alpha-aluminium oxide, native Al interstitial, charge 0, spin 1/2, about C3 symmetry, nucleus: Al with 3 O at 1.80 Å and 1 Al at 2.24 Å, part of the defect, 2.42 Å from the atom with the most spin; HSE06 hybrid DFT (remark: the state is in doubt); quadrupole coupling eQVzz/h of ²⁷Al -24.9 MHz; field-gradient asymmetry η 0.00; net spin on the atom (in its Voronoi cell) 0.306 electrons; net s spin on the atom (in its PAW sphere) 0.043 electrons; net p spin on the atom (in its PAW sphere) 0.104 electrons; net d spin on the atom (in its PAW sphere) 0.028 electrons
aluminum nitride, substitutional Si on the Al site, charge 0, spin 1/2, about Cs symmetry, nucleus: Al with 4 N at 1.88 to 1.95 Å, 2.85 Å from the atom with the most spin, mean of 2 alike; PBEsol on HSE06 geometries (remark: this charge is never the stable one); quadrupole coupling eQVzz/h of ²⁷Al -2.91 MHz; net spin on the atom (in its Voronoi cell) 0.084 electrons